First-principles data

r2SCAN run on Mg2Ru5GaP2 (P4/mbm) finished: wavelength of the dip in reflectivity = 430 nm, reflectance at the local minimum of the reflection spectrum = 36 %
r2SCAN run on SrY3Fe (Pm-3m) finished: wavelength of the dip in reflectivity = 520 nm, reflectance at the local minimum of the reflection spectrum = 46 %
r2SCAN run on Sc5SiSe4 (I4/m) finished: wavelength of the dip in reflectivity = 720 nm, reflectance at the local minimum of the reflection spectrum = 21 %
r2SCAN run on LaAu2Al3 (P6/mmm) finished: wavelength of the dip in reflectivity = 620 nm, reflectance at the local minimum of the reflection spectrum = 57 %
r2SCAN run on Hf4PdZn (Cmmm) finished: wavelength of the dip in reflectivity = 520 nm, reflectance at the local minimum of the reflection spectrum = 51 %
r2SCAN run on Zr5Ru6In (Immm) finished: wavelength of the dip in reflectivity = 520 nm, reflectance at the local minimum of the reflection spectrum = 49 %
r2SCAN run on Ca2PdSn (Amm2) finished: wavelength of the dip in reflectivity = 510 nm, reflectance at the local minimum of the reflection spectrum = 49 %
r2SCAN run on V2CrZn (P4/mmm) finished: wavelength of the dip in reflectivity = 450 nm, reflectance at the local minimum of the reflection spectrum = 56 %